Calculated properties

r2SCAN+rVV10 gives the (010) surface of GeH3Cl (Cmc21) a surface energy γ of 0.12 J/m2. DFT (r2SCAN) predicts that the (100) surface of OsAl3 (P42/mnm) has a surface energy γ of 1.90 J/m2. r2SCAN+rVV10 predicts that the (10-12) surface of CaPtP (P63/mmc) has a surface energy γ of 1.13 J/m2. DFT (r2SCAN) gives the (010) surface of W2CoB2 (Immm) (no spin) a surface energy γ of 3.51 J/m2. DFT (r2SCAN) predicts that the (10-17) surface of Ta3MnFe8 (R3m) has a surface energy γ of 2.84 J/m2. r2SCAN+rVV10 predicts that the (10-12) surface of La3TeS2 (P-3m1) has a surface energy γ of 0.70 J/m2. r2SCAN+rVV10 predicts that a (001) slab of ordered Hg0.4Cd0.4Zn0.2Te (I-4m2, tetragonal) (remark: may be polar) has a surface energy γ of 1.06 J/m2. DFT (r2SCAN) predicts that a (211) slab of SrGeO3 (strontium germanate) (Pm-3m, cubic) has a surface energy γ of 1.00 J/m2. DFT (r2SCAN) gives a (10-10) slab of Zn3Ag2La (P6/mmm, hexagonal) a surface energy γ of 1.00 J/m2. DFT (PBEsol) gives a (010) slab of PdSr3Ba2 (Cmcm, orthorhombic) a surface energy γ of 0.35 J/m2. DFT (r2SCAN) gives a (102) slab of defect chalcopyrite zinc thiogallate (I-4, tetragonal) a surface energy γ of 0.66 J/m2. r2SCAN+rVV10 gives a (100) slab of Y3PrS6 (P21/m, monoclinic) a surface energy γ of 0.99 J/m2. DFT (r2SCAN) predicts that a (2-1-12) slab of Zr6CN2 (P-31m, trigonal) has a surface energy γ of 1.81 J/m2. DFT (r2SCAN) gives a (100) slab of aragonite calcium carbonate (Pnma, orthorhombic) a surface energy γ of 0.65 J/m2. In the lab, CaCO3 (R-3c) shows a surface energy of 0.23 J/m² (experimental). DFT (r2SCAN) gives a (20-1) slab of Fe7Ge3 (C2/m, monoclinic) a surface energy γ of 1.42 J/m2. DFT (r2SCAN) gives the (201) surface of SmNi4As2 (P42/mnm) (no spin) a surface energy γ of 1.41 J/m2. DFT (r2SCAN) predicts that the (310) surface of FeIrO4 (I41md) has a surface energy γ of 1.51 J/m2. r2SCAN+rVV10 gives the (331) surface of CaCd3Se4 (P-43m) (remark: may be polar) a surface energy γ of 0.60 J/m2. DFT (r2SCAN) gives a (110) slab of CuNa2As (Cmcm, orthorhombic) a surface energy γ of 0.49 J/m2. DFT (r2SCAN) predicts that a (100) slab of orthorhombic perovskite strontium hafnate (Pnma, orthorhombic) has a surface energy γ of 1.45 J/m2. DFT (r2SCAN) gives the (011) surface of Ag2CdSiTeSe3 (P1) (remark: may be polar) a surface energy γ of 0.31 J/m2. DFT (r2SCAN) predicts that the (10-10) surface of CaAgAs (P-62m) has a surface energy γ of 0.96 J/m2. DFT (r2SCAN) gives a (110) slab of Cd2Hg (I4/mmm, tetragonal) a surface energy γ of 0.34 J/m2. DFT (PBEsol) predicts that a (201) slab of Nb5Sr2O9 (P4/mmm, tetragonal) has a surface energy γ of 1.43 J/m2.